Formula & Space group & Case & Functional & Remark & Result & experimental value \\
\hline
montroydite (HgO) & - & -2.4% (010) biaxial strain, out-of-plane dimension fixed & HSE06+D3 & - & theoretical direct band gap 3.101 eV; energy difference ΔE with respect to the unstrained lattice 8.036 meV atom⁻¹; average in-plane stress (tensile positive) -3.175 GPa & - \\
Ca3Ga2O6 & I4/mmm & -1% uniaxial strain along [100] & HSE06 & - & theoretical direct band gap 4.092 eV; median optical transition energy 10.36 eV & - \\
Ba3 Hf2 S7 & I4/mmm & +2.4% [110]/[001] shear strain & B3LYP & - & theoretical direct band gap 2.195 eV & - \\
Mg2LaZnP3 & P63/mmc & - & HSEsol & - & theoretical direct band gap 1.997 eV & - \\
Br1 Cl3 W1 & C2/m & at 1 GPa & EV93 & - & theoretical direct band gap 0.418 eV & - \\
Lu1 N2 Y1 & P-3m1 & at 8 GPa & HSE06 & - & theoretical direct band gap 1.451 eV; median optical transition energy 4.956 eV & - \\
S1 Sn1 Te1 & I2$_1$2$_1$2$_1$ & - & r²SCANh & - & theoretical direct band gap 1.861 eV & - \\
C$_3$H$_{12}$BN & R3m & at 3 GPa & SCAN+rVV10 & - & theoretical direct band gap 7.210 eV & - \\
Na3 S1 Se3 V1 & R3m & at the lattice parameters of Ag$_3$VSSe$_3$ & optB88-vdW & - & theoretical direct band gap 1.613 eV & - \\
Ba2 Ga1 Nb1 O6 & P4/mmm & uniaxially strained by -1.6% along [100] & HSE06 & - & theoretical direct band gap 2.576 eV; energy difference ΔE with respect to the unstrained lattice 2.755 meV atom⁻¹; longitudinal stress in uniaxial tension (+) or compression (−) -4.344 GPa & - \\
C$_{10}$H$_{10}$O$_2$S$_2$ & C2/c & under biaxial strain of +0.75% in the (010) plane & HSE06+D3 & - & theoretical direct band gap 4.774 eV; energy difference ΔE with respect to the unstrained lattice -0.029 meV atom⁻¹; average in-plane stress (tensile positive) 0.161 GPa & - \\
Cs1 Mg1 Na1 Pb1 & Ama2 & uniaxially strained by +0.75% along [001] & mTASK & - & theoretical direct band gap 1.060 eV & - \\
O4 Pb3 & Pbam & uniaxially strained by +1% along [100] & HSEsol+SOC & - & theoretical direct band gap 2.539 eV; hole effective mass (harmonic mean over directions) 0.721 mₑ & - \\
Bi4 Br2 Ru1 & I4/m & under biaxial strain of +3% in the (110) plane & HSE06+D3(BJ) & doubtful: the cells may differ in a second way, such as a distortion that only some of them made, so their differences needn't come from the stated change & theoretical direct band gap 1.202 eV & - \\
bismuthinite (Bi2S3) & Pnma & - & rev-vdW-DF2 & - & theoretical direct band gap 1.277 eV & Bi2S3 (Pnma): smallest direct gap 1.7 eV (electrodeposited film) \\
Ba1 Cs1 I3 & Cmcm & - & GW (G0W0 from r²SCAN) & - & theoretical direct band gap 6.161 eV & - \\